First-principles data

[PET-OMAD-S (machine-learned potential)] Hf3Si3N8 (P-6): incompressibility = 151 GPa
[rev-vdW-DF2] MoW3Te8 (Imm2): incompressibility = 39 GPa
[rVV10] 1T-PdSe2 (P-3m1): incompressibility = 62 GPa
[PET-OMat-S (machine-learned potential)] YZn4Al8 (I4/mmm): incompressibility = 73 GPa